Simulation summary

When a Zn atom (bonded to 4 O at 1.87 to 2.08 Å) in amorphous Ga-Zn oxide (Ga:Zn = 2:1) (defect-free, quenched sample 2) is calculated with LAK on r²SCAN geometries (remark: such values missed their lab check; a learned potential made the glass), the C_Q(⁶⁷Zn) is 25.8 MHz.

We ran scalar-relativistic r²SCAN on a single gas-phase pair of neutral Ag and Ba atoms (lowest electronic state found, spin-unrestricted) and found that its total spin squared ⟨S²⟩ at an interatomic distance of 0.35 Å is 0.76, its total spin squared ⟨S²⟩ at an interatomic distance of 0.4 Å is 0.76, its total spin squared ⟨S²⟩ at an interatomic distance of 0.45 Å is 0.76, its total spin squared ⟨S²⟩ at an interatomic distance of 0.5 Å is 3.76, its total spin squared ⟨S²⟩ at an interatomic distance of 0.6 Å is 4.76 and its total spin squared ⟨S²⟩ at an interatomic distance of 0.7 Å is 3.76.

When the gas-phase ion-pair dissociation e⁻ + CH2FCHF → C2H3F⁺ + F⁻ + e⁻ (parent molecule: 1,2-difluoroethyl radical) is calculated with PBE0-D3(BJ)//ωB97X-D3(BJ) (remark: not checked against measurements), the thermochemical onset at 0 K is 8.92 eV.

We ran CCSD(T)//ωB97X-D3(BJ) on H⁺ fragment ion production via e⁻ + AlH(NCO) → Al(NCO) + H⁺ + 2e⁻ in the gas phase (remark: not checked against measurements) and found that its thermochemical onset at 0 K is 15.15 eV.

We ran B2GP-PLYP-D3(BJ)//ωB97X-D3(BJ) on the gas-phase ion-pair formation e⁻ + Al(SH) → Al⁺ + SH⁻ + e⁻ (remark: not checked against measurements) and found that its thermochemical onset at 0 K is 7.56 eV.

We ran DFT-PBEsol on a substitutional W impurity in Au (remark: this method missed its lab check) and found that its change in defect formation energy at -1.5% volumetric strain under hydrostatic deformation is -18 meV, its change in defect formation energy at +1.5% volumetric strain under hydrostatic deformation is 18 meV, its formation energy relative to the unstrained crystal at -2% biaxial strain in the (111) plane is -84 meV, its formation energy relative to the unstrained crystal at +2% biaxial strain in the (111) plane is -38 meV, its change in defect formation energy at -1% strain under uniaxial stress along [100] is -5 meV and its change in defect formation energy at +1% strain under uniaxial stress along [100] is -5 meV.

We ran r²SCAN on r²SCAN+rVV10 geometries on the reaction Si-CH3 + HF → Si-F + CH4 of one molecule with one Si-CH3 bond in porous methylated silica glass (SiCOH) containing two CH3 groups per three Si (modeled by Si27C18O45H54) (at one 1.84 Å bond picked as typical, with the attacked Si bonded to 3 O and 1 C, and the leaving C to 3 H and 1 Si at angles of 110°, 111° and 112° to the bond) (remark: the same calculation in r2SCAN+rVV10 missed its lab check on reaction energies; the glass is a bond-switching model) and found that its E_products − E_reactants (free molecule and empty glass as reactants, byproduct removed to the gas phase) is -1.66 eV.

We ran r²SCAN+rVV10 on wurtzite AlN with Li on 16.7% of the cation sites and Ta on 16.7% of the cation sites (stress-free, one quasi-random Al32Li8Ta8N48 cell) (remark: this method missed its lab check) and found that its basal-plane high-frequency permittivity ε_∞,11, 3 ∥ c is 5.25 and its high-frequency dielectric constant parallel to the c axis is 5.70.

When an overlayer of CH3O on Al-terminated Al3Ti(110) (1.4 nm² cell) is calculated with optB88-vdW//rev-vdW-DF2 (remark: not checked against measurements; the surface itself rearranges; at best metastable in rev-vdW-DF2), the adsorbate formation energy, averaged over all adsorbates at 10.7/nm², with respect to CH4(g), H2O(g) and H2(g) is -0.27 eV.

When an O atom (bonded to 3 In and 1 Ga at 1.94 to 2.55 Å) in amorphous In-Ga-Zn oxide (In:Ga:Zn = 4:1:1) (defect-free, quenched sample 4) is calculated with LAK on r²SCAN geometries (remark: such values missed their lab check; a learned potential made the glass), the ¹⁷O quadrupolar coupling constant C_Q is 2.88 MHz.

When a wurtzite Al0.67Sc0.33N(0001) capacitor with B-terminated ZrB2(0001) electrodes under short-circuit boundary conditions (8 cation planes thick, ordered alloy with zigzag chains of the rarer cation, AlB2-type ZrB2 strained to fit the film, abrupt single-domain model) is calculated with r²SCAN+rVV10 (remark: this method missed its lab check; includes any change in the interface's bonding), the switching-induced shift of the electron injection barrier (P away from minus toward the electrode) is -1.10 eV, the n-type SBH difference between polarization states (away from minus toward the electrode, scaled to large film thickness) is -1.01 eV and the effective screening length λ_eff is -0.042 Å.

When the reaction N-H* + HfCp(NMe2)3 → N-Hf(C5H5)(NMe2)2* + HNMe2 (HfCp(NMe2)3 = (cyclopentadienyl)tris(dimethylamido)hafnium) on amorphous Si3N4 slab terminated by F (4.3 per nm²) and NH (4.3 per nm²) (1.16 nm² cell) is calculated with optB88-vdW//r²SCAN+rVV10 (remark: r2SCAN+rVV10 missed its lab check on barriers; crowded by its periodic images; its edge-sharing tetrahedra may be unusually reactive; one patch of a glass that a learned potential made; other bonds change too; the adsorbed molecule has a nearly broken bond; the slab has a lower form), the activation energy E_a referenced to the adsorbed state is 0.68 eV.

When an O vacancy filled by one H in amorphous In-Ga-Zn oxide, In:Ga:Zn atomic ratio 5:1:3 (charge -1, with H bonded to In at 1.83 Å, and 2.63 Å from the nearest O) is calculated with DFT-r2SCAN (remark: a learned potential made the glass; this method's wavenumbers just missed their lab check), the frequency of the highest harmonic H mode is 1402 cm^-1 and the Q_B(H) is -0.45 e.

When an anatase TiO2 supercell of 16 formula units with 1 Al and 1 P substituting for Ti (lowest arrangement found, stress-free, space group P1, the ideal anatase cell's axes a ≤ b) is calculated with PBEsol on r²SCAN+rVV10 geometries (remark: this method missed its lab check), the optical relative permittivity parallel to a is 6.48, the high-frequency dielectric constant along b is 5.99 and the high-frequency dielectric constant along c is 5.62.

We ran RPBE on C diffusion in bulk hcp Ru (remark: the same calculation in r2SCAN missed its lab check) and found that its Arrhenius activation energy for diffusion, including any point-defect formation term is 1.39 eV.

When an interstitially incorporated O2 molecule in amorphous indium-zinc oxide (In:Zn molar ratio of 5:1) (at a site beside a void where it rests at charge 0 as a triplet O2 molecule, with O bonded to no metal, and O bonded to no metal) is calculated with DD-PBE0 (remark: a learned potential made the glass; not checked against measurements, and a related check on crystals missed; one site in one model), the effective electron correlation energy (U) is 0.11 eV.